Computed values

With HSE06, we obtain for a (1 0 1)-oriented surface of tetragonal HfNb2N (P4/nmm) (9.3 Å thick film) a calculated band-gap energy of 0.0 eV.
With CAM-B3LYP, we obtain for Mg4SiGeSe8 (F-43m) an atomic volume of 22 Å³ per atom.
With MACE-MPA-0 (machine-learned potential), we obtain for Sr3SiS (Imma) a G_VRH of 8.03 GPa, a Hill-averaged Young's modulus of 22.03 GPa, a highest Gamma-point phonon wavenumber of the calculated cell of 224.1 cm^-1, a Poisson's ratio νH in the Hill approximation of 0.371, a longitudinal acoustic velocity (polycrystalline average) of 3.550 km s⁻¹ and a transverse wave speed cT in a polycrystalline solid of 1.605 km s⁻¹.
Calculations on tetragonal Na2H4InO4Cl (P4/nmm) with r2SCAN yield an atomic volume of 13 Å³ per atom.
Calculations on a Re_Ag center in silver (Ag) (1 in every 27 substituted) with r²SCAN+rVV10 (remark: doubtful) yield a substitutional energy of 3.4 eV.
Calculations on orthorhombic SrMn2SiGe (Cmcm) with optB86b-vdW yield a density of states within about 0.4 eV of the Fermi energy of 0.861 states/eV per atom and a spin polarization near EF of -15.49 %.
With r2SCAN, we obtain for WFePt2 (P4/mmm) a net magnetic moment μ of 0.9 Bohr magnetons per atom.
Calculations on the (110) surface of TiNb3 (Fm-3m) (9.2 Å film) with PBEsol yield a surface energy γ of 2.2 J/m².
Calculations on a Pd_Pt center (site 2 of 3) in rhombohedral Pt5Cu3 (R-3m) (20% Pd-doped) with optB88-vdW yield a density of states within about 0.4 eV of the Fermi energy of 0.755 states/eV per atom.
Calculations on a Cd_Al center (next to 5 Al, 8 Cu and 1 Zr) in monoclinic ZrCu7Al5 (Cm) (1 in every 10 substituted) with HSE06 yield a density of states within about 0.4 eV of the Fermi energy of 0.245 states/eV per atom.
With r²SCAN+SOC, we obtain for the (100) surface of SrCuZnGe2 (P4/nmm) (8.6 Å film) (remark: doubtful) a density of states within about 0.2 eV of the Fermi energy of 0.438 states/eV per atom.
Calculations on orthorhombic Ca2Au3InAl2Ga2 (I212121) with PET-OMat-S (machine-learned potential) yield a compression modulus of 69 GPa.
Calculations on a (11-20)-oriented surface of delta-Al3Ni2 (4.0 Å thick film) with HSE06 yield a density of states within about 0.2 eV of the Fermi energy of 0.487 states/eV per atom.
Calculations on monoclinic YNiF5 (C2/c) with r²SCAN+rVV10 (remark: not the ground state) yield a net magnetic moment μ of 0.3 Bohr magnetons per atom.
With SevenNet-l3i5 (machine-learned potential), we obtain for orthorhombic Mg4Sc4CoNi (Cmmm) an atomic volume of 20 Å³ per atom.
Calculations on GaNbO4 (P2/c) with PBEsol (remark: doubtful) yield a direction-averaged hole mass mh (harmonic mean) of 2.086 m_e.
With PBEsol+DMFT, we obtain for a Bi_Pb center (site 1 of 2) in rhombohedral Pb2ZrNbO6 (R3m) (1 in every 8 substituted) a maximum long-time d-shell magnetic moment in the paramagnetic phase of 0.077 Bohr magnetons and a max. instantaneous d moment of 1.425 Bohr magnetons.
Calculations on a V_In^{×} center (site 1 of 4) in trigonal In4GaAlSb6 (P3m1) (36-atom supercell, referenced to the pure elements) with LDA (remark: doubtful: it includes the strain energy of another functional's geometry) yield a defect formation energy of 2.5 eV.
Calculations on the (100) surface of MnN (I4/m) (11.1 Å film) with PBEsol yield a net magnetic moment μ of 0.2 Bohr magnetons per atom.
Calculations on a (0 1 0)-oriented surface of monoclinic NaMn3O6 (C2/m) (4.2 Å thick film) with PBEsol+SOC yield a conduction band minimum below the vacuum level of 5.1 eV.
With BEEF-vdW, we obtain for a (1 0 0)-oriented surface of tetragonal Cs3Ag2Cl3Br2 (I4/mmm) (5.1 Å thick film) (remark: doubtful: it includes the strain energy of another functional's geometry) a surface energy γ of 0.2 J/m².
Calculations on a (11-20)-oriented surface of rhombohedral KTlO2 (R-3m) (3.4 Å thick film) with PBEsol yield a conduction band minimum below the vacuum level of 3.0 eV.
Calculations on the (110) surface of Gd2AgZn (P4/mmm) (7.6 Å film) with SevenNet-l3i5 (machine-learned potential) yield a surface energy γ of 0.7 J/m².
Calculations on orthorhombic SrMg2Pd (Cmcm) with HSE06 yield a density of states within about 0.4 eV of the Fermi energy of 0.468 states/eV per atom.